Computed values

When CaB2O4 (I4/m) is calculated with r²SCAN+D3(BJ), the hole effective mass m_h* harmonically averaged over directions is 1.786 m0.

When vanadium oxyphosphate (VPO5) (No. 129) is calculated with rev-vdW-DF2, the conduction-band effective mass is 1.96 m0.

When Ni4N3 (No. 139) (at the lattice parameters of Mn4N3) is calculated with PBEsol+DMFT, the largest persistent d-electron local moment in the paramagnet is 0.348 μB, the max. instantaneous d moment is 1.313 μB and the m*/m_band is 1.765.

When Sn3Ge12Pb (No. 156) (uniaxial strain ∥ [11-20]: -0.5%) is calculated with optPBE-vdW (remark: doubtful: the cell's symmetry or starting geometry may have kept it from a lower structure), the strain energy is 0.034 meV/atom and the σ (uniaxial, tension positive) is -0.133 GPa.

We ran mBEEF on Sr2CdH6 (P-3m1) and found that its volume per atom is 13.1 Å3/atom.

We ran DFT (PBEsol) on Cd2FeHgTe4 (No. 25) (+2.25% axial strain along [010] at fixed cross-section) and found that its maximum site-projected spin moment is 3.105 μB, its strain energy is 3.354 meV/atom and its σ (uniaxial, tension positive) is 1.472 GPa.

We ran DFT (r2SCAN) on LaPtSi2 (Cmcm) (remark: doubtful: it includes the strain energy of another functional's geometry) and found that its formation energy is -1.08 eV atom⁻¹.

When Hg3S2Te (No. 9) (ordered P1 structure) is calculated with Stillinger-Weber (force field), the shear sound speed (polycrystalline) is 1.546 km/s and the θ_D from the mean sound velocity is 171.1 K.

We ran PBEsol+DMFT on MoCo4Pt (F-43m) (+3% biaxial strain in the (001) plane, other dimensions held) and found that its largest persistent d-electron local moment in the paramagnet is 0.580 μB, its max. instantaneous d moment is 1.821 μB and its m*/m_band is 1.820.

We ran PET-OMAD-S (machine-learned potential) on Sc8ZrP6 (No. 148) (external pressure of 1.5 GPa) and found that its isotropic shear modulus μ (Hill approximation) is 43.68 GPa, its modulus of elasticity (Hill average) is 110.8 GPa, its C11 is 136.2 GPa, its C12 is 57.83 GPa, its C13 is 54.99 GPa and its C33 is 114.3 GPa.

We ran hybrid DFT (HSE06) on Cd2Hg4Se3S3 (P1) (+1% biaxial strain in the (010) plane) and found that its volume per atom is 27.9 Å3/atom.

We ran DFT (PBEsol) on Nb5WCo4 (No. 123) and found that its D(E) averaged from about 0.2 eV below to about 0.2 eV above E_F is 1.114 states/eV per atom.

When BiF4 (No. 1) is calculated with DFT-LDA, the calculated E_gap is 1.00 eV.

We ran PET-OMat-S (machine-learned potential) on La5TiSe4 (I4/m) and found that its volume per atom is 29.1 Å3/atom.

When Cu2CdSiS4 (I-42m) is calculated with WC, the conduction-band effective mass is 0.17 m0.

When Cd4MnPd5 (No. 123) (ferromagnetic (001) sheets with alternating magnetization) is calculated with hybrid DFT (HSE06), the net magnetic moment μ is 0.00 μB/atom.

When NbNi4Al (No. 216) is calculated with DFT-LDA, the volume per atom is 11.8 Å3/atom.

When TaV3Au8 (No. 71) is calculated with hybrid DFT (HSE06), the D(E) averaged from about 0.4 eV below to about 0.4 eV above E_F is 0.344 states/eV per atom, the spin polarisation of the electronic states near the Fermi level is -21.47 % and the maximum site-projected spin moment is 2.589 μB.

We ran rev-vdW-DF2 on AsSe2 (No. 12) (external pressure of 8 GPa) and found that its volume per atom is 20.0 Å3/atom.

When titanite-type CaGe2O5 (No. 15) (ε_biax = -1.2% in the (100) plane) is calculated with DFT (r2SCAN), the maximum first-shell bond length around oxygen is 1.959 Å and the out-of-plane strain ε_⊥ for the (100) orientation is 0.556 %.

When CsCuSe (No. 194) is calculated with hybrid DFT (HSE06), the photon energy at which the absorption coefficient reaches 10 μm⁻¹ is 2.627 eV, the reflectivity at 589 nm is 19.39 %, the refractive index at 589 nm is 2.552, the 589 nm extinction coefficient is 0.217, the refractive index at 193 nm is 1.948 and the 193 nm extinction coefficient is 1.011.

When C6H8Cl2N2Ni (No. 13) is calculated with r²SCAN+rVV10, the a-axis length is 6.807 Å, the b is 10.19 Å, the unit cell dimension c is 6.636 Å, the density ρ is 1.939 g/cm^3, the nearest-neighbor distance averaged over all atoms is 1.256 Å and the β (conventional cell) is 117.8 °.

We ran DFT-LDA on Ba2PdTe (No. 166) and found that its formation energy is -1.06 eV atom⁻¹.

We ran AM05 on ScAuGa (No. 187) and found that its formation energy is -0.76 eV atom⁻¹.